{"formula": "YRh3Ga2", "sg": "P6/mmm, #191", "xc": "HSE06", "elastic modulus C44 [GPa]": 86.02, "ν_H": 0.269, "longitudinal wave velocity of the polycrystalline aggregate [km s⁻¹]": 5.614, "aggregate shear-wave velocity V_S [km s⁻¹]": 3.154, "Debye temperature Θ_D from the average sound velocity [K]": 407.9}
{"formula": "CdAg6Al", "sg": "P4/mmm, #123", "xc": "PET-MAD-S 1.6 (machine-learned potential)", "isotropic shear modulus μ (Hill approximation) [GPa]": 21.48, "E_Hill [GPa]": 59.24, "elastic modulus C11 [GPa]": 117.3, "elastic modulus C12 [GPa]": 52.03, "elastic modulus C13 [GPa]": 76.82, "elastic modulus C33 [GPa]": 89.15}
{"formula": "Li7O2Cl3", "sg": "I4/mmm, #139", "xc": "PBEsol", "remark": "without LO-TO splitting", "highest phonon wavenumber at q = 0 (without LO–TO splitting) [cm⁻¹]": 594}
{"formula": "MgCd6SeTe6", "sg": "R3m, #160", "xc": "r²SCAN0", "calculated VBM–CBM gap [eV]": 2.53}